formula; space group; system; theory; remark; activation energy of diffusion with equilibrium vacancies (Ir-rich) [eV]; activation energy of diffusion with equilibrium vacancies (Si-rich) [eV]
IrSi; No. 62; Al diffusion via vacancies, Si-site species + V_Si pair, cell setting b < a < c, chemical-potential range cut off by elemental precipitation or spontaneous vacancies, stability against other compounds not imposed; DFT-r2SCAN; "this method missed its lab check; diffusion in real samples may be far faster"; 3.09; 4.55